Calculated properties

compound; symmetry; functional; remark; electron drift velocity under an applied field of 100 kV/cm [10⁷ cm/s]
BeCdGe2As4; I-4; ensemble Monte Carlo (on r2SCAN's valleys corrected by HSE06); -; 0.60
pyrite-type zinc diselenide; -; ensemble Monte Carlo (on r2SCAN's valleys corrected by HSE06); with couplings borrowed from higher states; 0.36
Zn3BeS4; R3m; ensemble Monte Carlo (on r2SCAN's valleys corrected by HSE06); -; 1.36
Cu2ZnSiSe2S2; C2; ensemble Monte Carlo (on r2SCAN's valleys corrected by HSE06); -; 1.14
chalcopyrite CuBSe2; -; ensemble Monte Carlo (on r2SCAN's valleys corrected by HSE06); -; 0.96
Be2GeSiP4; I-4; ensemble Monte Carlo (on r2SCAN's valleys corrected by HSE06); -; 1.15